Calculated properties

At the PET-OMat-S (machine-learned potential) level, BVO4 (I-4) (under 6 GPa pressure) shows a cell volume per atom of 11.8 Å3/atom.
According to LDA, Ir2Ni (P-3m1) has a cell volume per atom of 12.9 Å3/atom.
According to LDA, Al4PAs2Sb (P3m1) has a cell volume per atom of 23.1 Å3/atom.
At the MACE-MPA-0 (machine-learned potential) level, TiTaCo2Si2 (Pmn21) ([001] axis strained uniaxially by +1.5%) shows a cell volume per atom of 13.3 Å3/atom.